PbCa2I6 (P-31m, #162) by TM -> calculated widest gap near the Fermi level 3.433 eV, calculated gap between filled and empty levels 3.433 eV
ordered WS0.25Te1.75 (P3m1, #156), neutral missing tellurium atom (site 7 of 7), 36 atoms per supercell by HSE06 hybrid DFT -> calculated widest gap near the Fermi level 0.237 eV, calculated gap between filled and empty levels 0.237 eV
GdP5 (P21/m), La substituting for Gd, 1 in 6 by r2SCANh -> calculated widest gap near the Fermi level 0.645 eV, calculated gap between filled and empty levels 0.645 eV, net spin moment of the cell 35 μB, largest spin moment on one atom 7.089 μB
InAl5Sb6 (P3m1) by B3PW91 -> calculated widest gap near the Fermi level 1.865 eV, calculated gap between filled and empty levels 1.865 eV
Ni2AgAsO6 (R3, #146), lead replacing silver, 1 out of 4 by B3LYP (remark: doubtful: the cell isn't fully relaxed) -> calculated widest gap near the Fermi level 0.775 eV, calculated gap between filled and empty levels 0.000 eV, net spin moment of the cell 11 μB, largest spin moment on one atom 1.718 μB
SiC2N4 (Pn-3m, #224), chlorine replacing nitrogen, 1 out of 16 by r2SCAN meta-GGA (remark: doubtful: the cell isn't fully relaxed) -> calculated widest gap near the Fermi level 4.079 eV, calculated gap between filled and empty levels 4.079 eV
VHfO4 (C2/m, #12) by HSE12 (remark: doubtful) -> calculated widest gap near the Fermi level 3.869 eV
SrSiO3 (Pm-3m), Hf substituting for Sr, 1 in 8 by r2SCAN meta-GGA -> calculated widest gap near the Fermi level 2.420 eV, calculated gap between filled and empty levels 0.000 eV